W3Tc7CoSi5 in R3m; DFT-r2SCAN; max. atomic moment: 1.06 μB; saturation magnetization: 0.02 T; absolute spin polarisation at the Fermi level: 16 %; min(E_non-FM) − EFM: 20 meV per magnetic atom
BaPbO2 in C2/c; r²SCAN+rVV10; formation energy per atom: -2.09 eV per atom
Nd5Zn4Cl2 in I4/mmm; r²SCAN+rVV10; average volume per atom: 23.9 Å³/atom
ZrSe in I4_1md; DFT-r2SCAN; density: 7.02 g/cm³; E_compound − E_competing phases: 18 meV atom⁻¹; crystal binding energy relative to isolated atoms: 5.65 eV per atom; density of states at the Fermi level: 0.01 per eV per atom
Zr3Os3BP2 in P-62m; DFT-PBEsol; formation energy per atom: -0.93 eV per atom
Ga7As3O18 in P-1; DFT-HSE06; theoretical min. direct gap: 3.56 eV; theoretical electronic band gap Eg with SOC included: 3.56 eV
ScHf6TaGe16 in Cmm2, (011)-oriented surface; DFT-r2SCAN; r2SCAN-calculated energy of nondissociative adsorption of H2: -0.10 eV
SrZnSi in P63/mmc; DFT (LDA); bulk elastic modulus: 61 GPa
Ba2VAs3 in Pnma; DFT-r2SCAN; net magnetic moment μ: 0.00 μB per atom
Ac2MgHfTe6 in P21/c, (10-1) surface; r²SCAN+rVV10; surface energy γ: 0.58 J/m^2
LaReBeB3 in Cmmm, (131)-oriented surface; DFT-r2SCAN; surface energy γ: 1.78 J/m^2
Ca15Ti15Tc2O48 in P1; DFT-r2SCAN; formation energy per atom: -3.29 eV per atom